Within DFT-PBEsol, a sheet of ZrSSe is found to have a formation enthalpy of -1.46 eV/atom.
Within DFT-r2SCAN, AlIn3P4 (P-43m) (remark: doubtful: it includes the strain energy of another functional's geometry) is found to have a formation enthalpy of -0.45 eV/atom.
Within DFT-PBE, SrMnP2 (P4/nmm) (remark: not the ground state; doubtful: it includes the strain energy of another functional's geometry) is found to have a formation enthalpy of -0.67 eV/atom.
Within DFT-PBE, SnGe2Si3N8 (Pm) is found to have a formation enthalpy of -0.38 eV/atom.